First-principles data

Crystal & Symmetry & Case & Theory & Remark & Result \\
\hline
ZrIr$_{2}$Zn & No. 123 & - & DFT-r2SCAN & without LO-TO splitting & highest-frequency Γ mode without LO–TO splitting 221 1/cm \\
ordered Mg$_{0.8}$Zn$_{0.2}$O & No. 139 & - & DFT-r2SCAN & - & average electron effective mass 0.38 m_0 \\
Cs2AgBiBr6 & Fm-3m & at 2 GPa & DFT-PBEsol & - & cell volume per atom 32.9 Å³ per atom \\
SnPbGe$_{2}$ & No. 26 & biaxial ε$_{∥}$ = -1.6%, (001) plane & DFT-PBEsol & without LO-TO splitting & highest-frequency Γ mode without LO–TO splitting 228 1/cm \\